formula, case, method, remark, result
Ta in place of one Rh atom 4.3 Å below the Rh(111) surface, -, BEEF-vdW on rescaled rev-vdW-DF2 geometries, the same calculation in rev-vdW-DF2 missed its lab check on pure metals, formation energy of substitutional Ta on the Rh site (referenced to the elemental solids) -2.08 eV
single Al-for-Ti substitution 1.0 Å deep in the Si-terminated C49-TiSi2(021) slab, "axes a < c < b, Al relaxes off the site", RPBE on rescaled rev-vdW-DF2 geometries, the same calculation in rev-vdW-DF2 missed its lab check on pure metals; the real surface would probably be partly covered by its own adatoms, formation energy of substitutional Al on the Ti site (referenced to the elemental solids) 2.07 eV
nitrogen replacing one silicon atom 2.3 Å beneath the tetragonal MoSi2(110) surface terminated by molybdenum and silicon, structural relaxation displaces nitrogen from the site, r2SCAN+rVV10 on rescaled rev-vdW-DF2 geometries, the same calculation in rev-vdW-DF2 missed its lab check on pure metals, "ΔE_sub (N from NH3(g) − 3/2 H2(g), Si to Si(s)) 3.84 eV; segregation energy relative to the equivalent site 4.5 Å below the surface (negative if this site is favored) -0.38 eV"
Al in place of one Ti atom 1.3 Å below the Al-terminated γ-TiAl(110) surface, orientation given in four-atom-cell notation, RPBE on rescaled rev-vdW-DF2 geometries, the same calculation in rev-vdW-DF2 missed its lab check on pure metals, formation energy of substitutional Al on the Ti site (referenced to the elemental solids) -0.07 eV; segregation energy relative to the equivalent site 4.2 Å below the surface (negative if this site is favored) -0.16 eV
Ta in place of one Si atom in the top plane of the Si-terminated NiSi2(111) surface, Ta relaxes off the site, BEEF-vdW on rescaled rev-vdW-DF2 geometries, the same calculation in rev-vdW-DF2 missed its lab check on pure metals, formation energy of substitutional Ta on the Si site (referenced to the elemental solids) 0.57 eV; segregation energy relative to the equivalent site 4.6 Å below the surface (negative if this site is favored) -0.24 eV
Ti(0001) with one Ti atom 4.5 Å below the surface replaced by Br, -, rev-vdW-DF2, "this method missed its lab check on pure metals; magnetic, but relaxed without spin", "substitution energy of Br for Ti (Br referenced to gas-phase HBr minus ½ H2, Ti to solid Ti) 0.64 eV"
one I-for-Si substitution 0.4 Å deep in TaSi2(10-12) with Si termination, structural relaxation displaces iodine from the site, r2SCAN+rVV10 on rescaled rev-vdW-DF2 geometries, the same calculation in rev-vdW-DF2 missed its lab check on pure metals, "substitution energy of I for Si (I referenced to gas-phase HI minus ½ H2, Si to solid Si) -1.30 eV; segregation energy relative to the equivalent site 4.2 Å below the surface (negative if this site is favored) -5.30 eV"
Ga in place of one Co atom 4.0 Å below the ferromagnetic Co(0001) surface, -, BEEF-vdW on rescaled rev-vdW-DF2 geometries, the same calculation in rev-vdW-DF2 missed its lab check on pure metals, "substitution energy of Ga for Co (Ga referenced to gas-phase GaH3 minus 3/2 H2, Co to ferromagnetic bulk Co) -1.62 eV"
one Cl-for-Si substitution 5.3 Å deep in ZrSi2(021) with Si termination, axes c < a < b, BEEF-vdW on rescaled rev-vdW-DF2 geometries, the same calculation in rev-vdW-DF2 missed its lab check on pure metals, "substitution energy of Cl for Si (Cl referenced to gas-phase HCl minus ½ H2, Si to solid Si) 1.93 eV"
Cu_Si defect in the first atomic layer of Si-terminated t-WSi2(112), -, rev-vdW-DF2, this method missed its lab check on pure metals, formation energy of substitutional Cu on the Si site (referenced to the elemental solids) 0.57 eV; segregation energy relative to the equivalent site 4.4 Å below the surface (negative if this site is favored) -0.96 eV
ferromagnetic Ni(111) with one Ni atom at a depth of 2.0 Å replaced by Cu, -, BEEF-vdW on rescaled rev-vdW-DF2 geometries, the same calculation in rev-vdW-DF2 missed its lab check on pure metals, substitution energy of Cu for Ni relative to solid Cu and ferromagnetic bulk Ni 0.15 eV; segregation energy relative to the equivalent site 4.0 Å below the surface (negative if this site is favored) -0.04 eV
Sn in place of one Ni atom 5.0 Å below the Ni/Si-terminated NiSi(010) surface, axes b < a < c, rev-vdW-DF2, this method missed its lab check on pure metals, "substitution energy (Sn taken from solid α-Sn, Ni returned to ferromagnetic solid Ni) 3.97 eV"